Calculated properties

PET-OMat-S (machine-learned potential) predicts that Tl$_2$AlGaSSe$_3$ [P3m1, #156] (remark: doubtful: it includes the strain energy of another functional's geometry) has an energy of formation of -0.36 eV per atom.

DFT (LDA) predicts that AuTlAsCl [P3m1, #156] (at 1 GPa) (remark: doubtful) has a mean Fermi velocity of 3.231 10⁵ m/s.